We ran revPBE0 on ordered Sr0.5Ca0.5BiO3 (R3) (-0.75% biaxial strain in the (10-10) plane) and found that its calculated E_gap is 4.15 eV.
We ran PBEsol on Zr4RuRh (P4/mmm) and found that its volume is 18.5 Å3/atom.
We ran SG4 on SrZn2PtGe (I4mm) and found that its volume is 19.5 Å3/atom.
When Ti2ZnGe3 (Amm2) (-1% biaxial strain in the (100) plane) is calculated with r2SCAN, the lowest zone-centre optic mode frequency (negative when imaginary) is 92.90 cm⁻¹.
When Co2RuSi2 (I4/mmm) (+1% biaxial strain in the (001) plane) is calculated with r2SCAN, the volume is 12.2 Å3/atom.
We ran MACE-MPA-0 (machine-learned potential) on Cs2BiOF5 (I4mm) (remark: doubtful: it relaxed to a cell whose proportions differ from the given one's by over 8%; without LO-TO splitting) and found that its highest Γ-point phonon frequency is 619 cm⁻¹.
We ran PBEsol on ordered Mo0.75W0.25 (Pm-3n) and found that its volume is 15.7 Å3/atom.
We ran LAK on L10 MnPd (P4/mmm) (-0.5% biaxial strain in the (001) plane) and found that its electronic density of states near the Fermi level (within about 0.4 eV) is 0.309 states/eV per atom and its largest local magnetic moment (spin contribution) is 4.130 μ_B. In the lab, unstrained MnPd (CuAuI type, P4/mmm) shows an ordered moment of 4.4 μB (for Mn, 298 K, neutron diffraction).
When ZrPd2Ga (P63/mmc) is calculated with PBEsol, the volume is 16.7 Å3/atom.
When CdIn2TeSSe2 (P1) is calculated with mTASK, the hole effective mass mh* harmonically averaged over directions is 0.435 m_0.
We ran r2SCAN on CuAu2Zn3 (P4/mmm) (remark: without LO-TO splitting) and found that its highest Γ-point phonon frequency is 187 cm⁻¹.
We ran HSE06 on ordered Ba0.5Ca0.5N2 (C2) (-3% biaxial strain in the (001) plane) (remark: doubtful: the k-mesh, or the interpolation on it, may be too coarse) and found that its lowest zone-centre optic mode frequency (negative when imaginary) is 125.6 cm⁻¹.
We ran OFR2 on In3S (R-3m) and found that its electronic density of states near the Fermi level (within about 0.2 eV) is 0.339 states/eV per atom and its average Fermi velocity is 8.814 10⁵ m/s.
When BaSnS3 (R-3c) is calculated with MACE-MPA-0 (machine-learned potential), the stiffness matrix element C44 is 14.58 GPa, the Poisson's ratio (Hill) is 0.374, the speed of sound (longitudinal, polycrystalline) is 3.875 km/s, the shear sound speed (polycrystalline) is 1.740 km/s and the Debye characteristic temperature from elastic data is 197.6 K.
When In4AlP5 (R3m) is calculated with r2SCAN, the conduction-band effective mass is 0.10 m_0.
We ran DD-PBE0 on Bi2O2Se (I4/mmm) (+1.2% shear strain between [100] and [001]) and found that its calculated E_gap is 0.81 eV.
We ran r2SCAN on ordered Hf0.5Ti0.5Se2 (P21) and found that its volume is 22.2 Å3/atom.
We ran r²SCAN+D3(BJ) on Zr2TaSe4Te2 (C2/m) (remark: doubtful) and found that its electronic density of states near the Fermi level (within about 0.2 eV) is 0.362 states/eV per atom.
When Mg2Co3Ga (R-3m) (+2% biaxial strain in the (0001) plane, other dimensions held) is calculated with PBEsol+SOC, the calculated E_gap is 0.00 eV.
We ran PBEsol on Hf2TaAlC4 (Pmmm) and found that its formation energy is -0.53 eV atom⁻¹.
When Y2Cu2Te3S (Cm) is calculated with r2SCAN, the speed of sound (longitudinal, polycrystalline) is 4.125 km/s, the shear sound speed (polycrystalline) is 2.294 km/s and the Debye characteristic temperature from elastic data is 257.5 K.
When Hg4LaCd (P4/mmm) (on the lattice of Mg4LaCd) is calculated with PET-OMAD-S (machine-learned potential), the lowest zone-centre optic mode frequency (negative when imaginary) is 30.63 cm⁻¹.
We ran PET-OMat-S (machine-learned potential) on CaBeSbH (P3m1) and found that its formation energy is -0.56 eV atom⁻¹.
When KRhSe2 (R-3m) is calculated with DD-r²SCANH, the calculated lowest direct bandgap is 1.747 eV.
We ran r²SCAN+D3(BJ)-ATM on Ca2ThS4 (Cmmm) and found that its volume is 27.0 Å3/atom.
When LaCu2BiO2Se2 (P4mm) (+1% biaxial strain in the (100) plane) is calculated with MACE-MPA-0 (machine-learned potential) (remark: without LO-TO splitting), the highest Γ-point phonon frequency is 374 cm⁻¹.
When Mo2TiTe6 (R-3) is calculated with vdW-DF-cx, the electronic density of states near the Fermi level (within about 0.4 eV) is 0.580 states/eV per atom.
We ran PBEsol on Cs3FCl2 (P-3m1) and found that its static dielectric constant κ is 7.6.
We ran PET-OMAD-S+D3(BJ) (machine-learned potential) on ordered MgSn0.5Ge0.5N2 (Pc) and found that its shear sound speed (polycrystalline) is 3.786 km/s and its Debye characteristic temperature from elastic data is 540.9 K.
We ran r2SCAN on Sc3InN4 (Pmmm) and found that its volume is 11.8 Å3/atom.
We ran LDA on Lu2PbCl2 (R-3m) and found that its electronic density of states near the Fermi level (within about 0.2 eV) is 0.207 states/eV per atom.
When Ti2Ta2C3 (C2/m) is calculated with HSE06, the K0 is 244 GPa.